Computed values

With rev-vdW-DF2, we obtain for the reaction IrO(EtCp)* → Ir(EtCp)* + O* on Ir(111) an Ir-O bond length in the transition state (breaking bond) of 2.45 angstrom, a rigid-slab imaginary frequency at the first-order saddle point, given as a positive number of 265 cm-1, a net atomic Bader charges summed over the adsorbate in the transition state of -0.29 e and a zero-point energy contribution to the forward activation barrier of 0.01 eV.

Calculations on the reaction Ir(acac)(CO)2* → Ir(CO)2* + acac* on Al/Ir-terminated IrAl(110) (acac: acetylacetonate) with rev-vdW-DF2 (remark: DFT didn't follow the whole path) yield an Ir-O bond length in the transition state (breaking bond) of 2.10 angstrom, a rigid-slab imaginary frequency at the first-order saddle point, given as a positive number of 102 cm-1, a net atomic Bader charges summed over the adsorbate in the transition state of -1.31 e and a zero-point energy contribution to the forward activation barrier of -0.03 eV.